First-principles data

According to r²SCAN, As substituting for Si at the Σ5 (001) twist grain boundary in diamond-cubic Si (substituting on the most compressed Si site, charge 0, one solute atom per 1.48 nm²) (remark: not checked against measurements; a carrier is delocalized, so it depends on the cell's size) has an energy change on moving the solute from a substitutional site in bulk Si to the segregation site of -0.12 eV.